{"formula": "gas-phase dissociative electron attachment e⁻ + Ru(allyl)I → Ru(allyl) + I⁻", "xc": "ωB97M-V//ωB97X-D3(BJ)", "remark": "not checked against measurements", "0 K thermochemical threshold energy [eV]": -0.04}